When TiNb5 [Cmmm] is calculated with HSE06 hybrid DFT, the calculated energy band gap is 0.00 eV. When AlGa3P2Sb2 [R3m, #160] is calculated with r2SCAN meta-GGA, the formation energy is -0.31 eV/atom. When Mo2WSe2Te4 [P-6m2, #187] is calculated with rVV10, the volume per atom is 25.4 Å^3/atom. When InRh2Co [Fm-3m, #225] is calculated with HSE06 hybrid DFT, the volume per atom is 14.9 Å^3/atom.